First-principles data

According to HSE06 on r2SCAN geometries, a Zn atom (bonded to 4 O at 1.92 to 2.06 Å) in non-crystalline In–Ga–Zn oxide with [In]:[Ga]:[Zn] = 2:1:2 (defect-free, quenched sample 4) (remark: such values missed their lab check; a learned potential made the glass; the sign means little, as η is near 1) has a ⁶⁷Zn quadrupolar coupling constant C_Q of 12.4 MHz.